DFT results

Task: estimate the HSE12s+SOC result for Sr2YS3 (P-3m1).
Answer: N(E) within ~0.4 eV of EF 0.233 states/eV per atom

In experiments on Mn3Ge (P63/mmc), the ordered moment is 2 μB (hexagonal, for Mn, neutron diffraction).
Task: estimate the r²SCAN+rVV10 result for hexagonal Mn3Ge (P63/mmc).
Answer: N(E) within ~0.4 eV of EF 0.629 states/eV per atom, DOS spin polarization near EF -23.02 % and max. atomic spin moment ms 3.391 μ_B

Q: What does r2SCAN give for Cu incorporated on the Pt sublattice (Cu_Pt) in Co4Pt4Ni intermetallic (I4/mmm) (on 1 of 12 sublattice sites)?
A: The N(E) within ~0.4 eV of EF is 0.857 states/eV per atom, the DOS spin polarization near EF is -56.66 %, the total spin moment per cell is 29.26 μ_B and the max. atomic spin moment ms is 2.048 μ_B.

Task: estimate the HISS result for a neutral missing Zr atom (v_Zr) (next to 3 C and 3 N) in Zr3CN (R3m) (calculated in a cell of 35 atoms) (remark: doubtful: the average over energy may be far from the value at the Fermi level itself, and can even change the other way).
Answer: N(E) within ~0.4 eV of EF 0.435 states/eV per atom

Task: estimate the r²SCAN+SOC result for Hf incorporated on the Ti sublattice (Hf_Ti) (site 1 of 3) in Ti5Rh3 intermetallic (P4/mmm) (on 1 of 20 sublattice sites).
Answer: N(E) within ~0.4 eV of EF 0.760 states/eV per atom

Task: estimate the r2SCAN result for a neutral missing Hf atom (Va_Hf) (next to 3 Hf, 1 Mo and 12 V) in Hf3V8Mo intermetallic (Cm) (calculated in a cell of 36 atoms).
Answer: N(E) within ~0.4 eV of EF 1.318 states/eV per atom

Q: What does PBEsol give for S incorporated on the O sublattice (S_O) in hafnium zirconium oxide Hf3ZrO (Pm-3m) (on 1 of 8 sublattice sites)?
A: The N(E) within ~0.4 eV of EF is 0.750 states/eV per atom.

Task: estimate the r2SCAN result for Zn incorporated on the Mn sublattice (Zn_Mn) in copper manganese sulfide CuMn2S4 (I41/amd) (on 1 of 8 sublattice sites).
Answer: N(E) within ~0.4 eV of EF 0.318 states/eV per atom, DOS spin polarization near EF 84.83 %, total spin moment per cell 23 μ_B and max. atomic spin moment ms 3.697 μ_B

Task: estimate the BEEF-vdW result for TiNb2Mo3 intermetallic (P4/mmm).
Answer: N(E) within ~0.4 eV of EF 1.091 states/eV per atom

Q: What does r2SCAN give for Cr4Fe8Al3Ga intermetallic (P-43m)?
A: The N(E) within ~0.4 eV of EF is 0.873 states/eV per atom, the DOS spin polarization near EF is 23.68 %, the max. atomic spin moment ms is 2.768 μ_B and the alloy formation enthalpy from the F-43m parent compounds CrFe2Al and CrFe2Ga is -0.867 meV atom⁻¹.

Task: estimate the r²SCAN+SOC result for In incorporated on the Mo sublattice (In_Mo) in A15 trimolybdenum silicide (on 1 of 24 sublattice sites).
Answer: N(E) within ~0.4 eV of EF 0.489 states/eV per atom

Q: What does PBEsol give for Si incorporated on the Al sublattice (Si_Al) in Y3ZnAl2 intermetallic (P4/mmm) (on 1 of 8 sublattice sites)?
A: The N(E) within ~0.4 eV of EF is 0.558 states/eV per atom.

Q: What does PBEsol give for Rb substituting for K in K2CoS2 (Ibam) (1 in 12) (remark: not the ground state)?
A: The N(E) within ~0.4 eV of EF is 0.590 states/eV per atom, the DOS spin polarization near EF is -70.41 %, the total spin moment per cell is 18 μ_B and the max. atomic spin moment ms is 2.169 μ_B.

Task: estimate the PBEsol result for FePd2Ni5 intermetallic (C2/m).
Answer: N(E) within ~0.4 eV of EF 1.216 states/eV per atom, DOS spin polarization near EF -46.04 % and max. atomic spin moment ms 2.707 μ_B

Q: What does optB88-vdW give for Hg incorporated on the Zn sublattice (Hg_Zn) (9-fold site) in Y3Zn4Al7 intermetallic (C2/m) (on 1 of 12 sublattice sites)?
A: The N(E) within ~0.4 eV of EF is 0.371 states/eV per atom.

Q: What does r2SCAN give for Mg2Pd3Sn2 intermetallic (R3m)?
A: The N(E) within ~0.4 eV of EF is 0.363 states/eV per atom.

Q: What does SOGGA give for a neutral missing N atom (v_N) (site 2 of 3) in Zr7CN6 (C2/m) (calculated in a cell of 42 atoms)?
A: The N(E) within ~0.4 eV of EF is 0.318 states/eV per atom.

Task: estimate the TM result for the calcium iridium boride Ca2Ir5B4 (Fmmm).
Answer: N(E) within ~0.4 eV of EF 0.332 states/eV per atom

Task: estimate the LDA result for Pt4S4Se3Te (P3m1).
Answer: N(E) within ~0.4 eV of EF 0.273 states/eV per atom

Task: estimate the r2SCAN result for Hf incorporated on the Ti sublattice (Hf_Ti) in Ti2PdAl8 intermetallic (P4/mmm) (on 1 of 8 sublattice sites).
Answer: N(E) within ~0.4 eV of EF 0.440 states/eV per atom

Task: estimate the r2SCAN result for a neutral missing As atom (v_As) (5-fold site) in Sr2Cu4GeAs3 (P-4m2) (calculated in a cell of 30 atoms).
Answer: N(E) within ~0.4 eV of EF 0.339 states/eV per atom

Q: What does LDA give for the barium yttrium hafnium oxide Ba2YHfO6 (Fm-3m) (remark: doubtful: a missing or small moment may come from starting with too little spin, or none)?
A: The N(E) within ~0.4 eV of EF is 0.781 states/eV per atom.

Q: What does PBEsol give for a neutral missing O atom (v_O) (5-fold site) in magnesium gallium oxide Mg6GaO8 (Fm-3m) (calculated in a cell of 30 atoms)?
A: The N(E) within ~0.4 eV of EF is 0.000 states/eV per atom.

Q: What does HSE06 give for Ga incorporated on the Sn sublattice (Ga_Sn) in PdNiCuSn intermetallic (I-4m2) (on 1 of 8 sublattice sites)?
A: The N(E) within ~0.4 eV of EF is 0.298 states/eV per atom.